* hexagonal ordered Ta0.4Nb0.6P (space group P-6m2), neutral P vacancy defect (v_P) (site 2 of 3), supercell of 30 atoms: r²SCAN+rVV10 calculated ε(lowest unoccupied) − ε(highest occupied) 0.000 eV
* tetragonal tin copper oxide SnCuO2 (space group P4mm), sheet, 1 ML: PBE+D3(BJ) formation energy per atom -0.69 eV per atom
* hexagonal vanadium niobium carbide VNbC2 (11-20) surface (space group P-6m2), film thickness 6.1 Å: r2SCAN work function 3.76 eV
* orthorhombic aluminum indium arsenide AlIn2As3 (space group Cmc2_1): PBEsol energy relative to the composition-weighted average of InAs and AlAs in their P3m1 forms -0.072 meV/atom
* monoclinic In2Ga2N2AsP (space group Pm), O atom occupying a N lattice site (O_N) (site 2 of 4), substituted fraction x = 1/6: r²SCAN+rVV10 calculated ε(lowest unoccupied) − ε(highest occupied) 0.000 eV
* monoclinic zirconium hafnium titanium nitride ZrHfTi2N4 (space group C2/m): MACE-MPA-0 (machine-learned potential) average volume per atom 10.8 Å^3/atom
* hexagonal aluminum boride AlB2 (space group P6/mmm), Hg atom occupying an Al lattice site (Hg_Al), substituted fraction x = 1/8: PBE (remark: doubtful: it includes the strain energy of another functional's geometry) substitution energy E_sub 3.99 eV
* GeO2 (space group I41/amd), (001) surface, 4.6 Å film: RPBE work function 6.43 eV; vs lab value: GeO2 (rutile, P42/mnm): work function 5.5 eV
* B2 YZn (space group Pm-3m): revPBE near-Fermi-level density of states (DOS, window half-width ≈ 0.4 eV) 0.912 states/eV per atom
* LaIrSi3 (space group I4mm), (100) surface, 8.5 Å film: r2SCAN near-Fermi-level density of states (DOS, window half-width ≈ 0.2 eV) 0.442 states/eV per atom
* Li4Bi2NbSbO12 (space group Imm2): PBE energy relative to the composition-weighted average of Li2BiNbO6 and Li2BiSbO6 in their Amm2 forms 1.914 meV/atom
* orthorhombic ordered Cd0.25Mg0.75O (space group Amm2), Ag atom occupying a Cd lattice site (Ag_Cd), substituted fraction x = 1/4: PBEsol lattice parameter along the a axis 3.295 Å, b-axis lattice constant 7.920 Å, c-axis length 8.245 Å, average distance from the dopant site to its 4 nearest neighbors 2.185 Å, atomic volume change ΔΩ/Ω0 -0.435 %
* trigonal Co-Cu-Al compound CoCuAl (space group P3m1): EAM (force field) (remark: doubtful: it relaxed to a cell whose proportions differ from the given one's by over 8%) lowest ω_opt(Γ) (< 0 if imaginary) 88.87 cm⁻¹
* half-Heusler ScNiSb (110) surface, film thickness 4.3 Å: r2SCAN mean nearest-neighbour (NN) spacing 2.429 Å, vertical distance between the film's topmost and bottommost nuclei 2.407 Å, closest atom–atom distance 2.334 Å
* trigonal barium nitride Ba3N (space group P-31m), neutral Ba vacancy defect (v_Ba), supercell of 24 atoms: r2SCAN average outward relaxation of the first-neighbor shell around the defect 0.353 Å, largest displacement of a host atom 0.360 Å
* L12 AuAg3 (space group Pm-3m), Pt substituting for Au, 1 in 8: r2SCAN lattice parameter along the a axis 4.101 Å, average distance from the dopant site to its 12 nearest neighbors 2.881 Å, atomic volume change ΔΩ/Ω0 -0.578 %